First-principles data

scattering in proportion to the density of states in r2SCAN with spin-orbit coupling gives LaMgGa (space group P-62m) (temperature: 300) a Seebeck coefficient α (no doping, 300 K, 1/τ ∝ DOS) of 18 uV/K.